Computed values

Compound	Symmetry	System	Method	Result
monoclinic MgCoP₄O₁₂	C2/c	calculated at 300 K	r²SCAN+U	lattice thermal conductivity (a) 2.5 W/(m K); lattice thermal conductivity (b) 3.1 W/(m K); lattice thermal conductivity (c) 2.5 W/(m K)
BaMnTeO6	P312	-	r²SCAN+SOC	orbital moments (spins along [0.06 0 1], Mn) -0.015 μB; orbital moments (spins along [1 0 −0.04], Mn) -0.016 μB
rhombohedral Mg₂Ni₃Ir	R3̄m	-	r2SCAN meta-GGA	field gradient Vzz (Ir) -17.8 ×10²¹ V/m²; field gradient's asymmetry (Ir) 0.00; quadrupole coupling size (Ir) 351 MHz; highest NQR line (Ir) 175 MHz
Na3ScPu2Se6	C2/m	-	HSE06 hybrid DFT	theoretical band gap 1.94 eV